Simulation summary

## ReWS3Se [P3m1]
HSE06 results
total magnetic moment per atom: 0.1 Bohr magnetons per atom

## Hf2O8SnZr [Pmm2, no. 25]
RPBE results
remark: doubtful
directional harmonic mean hole mass ⟨1/mh*⟩⁻¹: 1.417 m₀

## AlCuNi [I4mm, no. 107]
PBEsol results
unit-cell parameter a: 2.916 Å
c-axis length: 8.271 Å
density: 7.048 g cm⁻³
mean distance to the closest neighbouring atom: 2.455 Å

## LaNd [R-3m, no. 166], ε_biax = +1.5% in the (0001) plane
PBE results
average DOS within approximately ±0.2 eV of the Fermi level: 6.576 states/eV per atom
mean magnitude of the group velocity on the Fermi surface: 0.816 10⁵ m/s
spin polarisation near the Fermi level: 78.35 %
maximum spin magnetic moment on a single atom: 3.320 Bohr magnetons
total energy per atom referenced to zero strain: 138.0 meV atom⁻¹
mean in-plane stress (negative in compression): 0.967 GPa

## W
LDA results
elastic constant C44: 150.7 GPa
isotropic Poisson ratio (VRH): 0.296
isotropic aggregate VP: 5.300 km s⁻¹
shear sound speed (polycrystalline): 2.852 km s⁻¹
θD from elastic constants: 380.5 K
experimental value: C44 = 151.4 GPa (single crystal), Poisson's ratio = 0.27 (polycrystal, 298 K, typical value, isotropic), longitudinal speed of sound = 5221 m/s (293 K, annealed), transverse speed of sound = 2.88 km/s, Debye temperature = 383 K (calorimetric, low-temperature limit)

## ordered Sn0.5Ge0.5O2 [Pmn2_1, no. 31], +1.5% [100] uniaxial strain
GW (G0W0 from PBE) results
calculated VBM–CBM gap: 1.9 eV

## NaCl-type SeSn
PET-OMat-S (machine-learned potential) results
isotropic aggregate VP: 3.595 km s⁻¹
shear sound speed (polycrystalline): 1.952 km s⁻¹
θD from elastic constants: 214.1 K
experimental value: SeSn (Pnma): transverse speed of sound = 1250 m/s (ultrasonic pulse echo); SeSn (phase not stated): Debye temperature = 210 K (80 K); SeSn (α, Pnma): longitudinal speed of sound = 2717 m/s

## Al3Co4Fe [P4/mmm, no. 123], +3% biaxial strain in (100), no Poisson relaxation
rev-vdW-DF2 results
total magnetic moment per atom: 0.7 Bohr magnetons per atom